With r2SCAN+rVV10, we obtain for Imm2 Cu2SnTe3(010) on Pnma YCuS2(100), fit 2 a shortest distance across the interface of 2.31 Å and an interfacial dipole of -0.396 eV.